crystal & symmetry & theory & electronic DOS at the Fermi energy [per eV per atom] \\
\hline
RhScP & P21/m, no. 11 & r2SCAN & 0.54 \\